α-cristobalite SiO₂(101) slab with single (Q3) silanols at a coverage of 4.9 nm⁻², Mo atom (in Cl3HMoO; bonded to O and 3 Cl, and to O of the surface) of the adsorbed product of the step O-MoCl4* + H2O → O-MoCl3(OH)* + HCl (earlier: MoCl5 binds at O-H and loses Cl as HCl), surface coverage 0.61 nm⁻² | PBEsol ΔSCF on r²SCAN+rVV10 geometries (remark: not checked against measurements; the product may have lower forms; about the mean of a spin-split line; functionals disagree widely; less sure for a transition metal in a compound) | core-level Mo 3d5/2 binding-energy shift (relative to Mo bonded to 6 C in gaseous hexacarbonylmolybdenum): 3.01 eV